PET-MAD-S 1.6 (machine-learned potential) run on W7Ir in Pm-3 finished: Voigt–Reuss–Hill shear modulus = 123.4 GPa, E_VRH = 319.2 GPa, second-order elastic constant C11 = 475.9 GPa, second-order elastic constant C12 = 147.4 GPa, second-order elastic constant C44 = 101.8 GPa, νH = 0.293
r2SCANh run on Na3SbS2Se2 in Fmm2 finished: computed band-gap energy = 2.57 eV
DFT (r2SCAN) run on BiSbSiO5 in Cm finished: compression modulus = 76 GPa
r2SCAN-L run on SrPbCl4 in P4/mmm finished: cell volume per atom = 28.3 Å^3/atom
AM05 run on MgZnTe2 in P-4m2 finished: cell volume per atom = 31.6 Å^3/atom
hybrid DFT (HSE06) run on BaCaW2O8 in I-4 (remark: doubtful: it includes the strain energy of another functional's geometry) finished: mixing energy relative to BaWO4 and CaWO4 in the I41/a structure = 33.37 meV per atom
r2SCAN+SOC run on Y6P3TeS2 in C2/m, +2.25% shear strain between [100] and [010] finished: density of states N(E) averaged over approximately EF ± 0.4 eV = 0.328 states/eV per atom
HSE06+BSE run on TiO2 in P3221 finished: binding energy of the lowest Q = 0 exciton = 1.207 eV, lowest dipole-allowed exciton energy = 3.937 eV, refractive index at 589 nm including excitonic effects = 2.047 [experiment: TiO2 (phase not stated): refractive index 2.7; TiO2 (rutile, P42/mnm): exciton binding energy 4 meV, or 0.004 eV (1.6 K, approximate, 1s exciton peak below main edge, wavelength-modulated optical absorption)]